Computed values

DFT-r2SCAN run on tetragonal Co₂FeSi [P4/mmm] finished: Co-3d N(EF) per eV per Co atom = 0.27, Fe-3d N(EF) per eV per Fe atom = 0.62, Si-3p N(EF) per eV per Si atom = 0.15
DFT-r2SCAN run on CoRuAl2 [Fm-3m] finished: Co-3d N(EF) per eV per Co atom = 0.39, Ru-4d N(EF) per eV per Ru atom = 0.36, Al-3p N(EF) per eV per Al atom = 0.13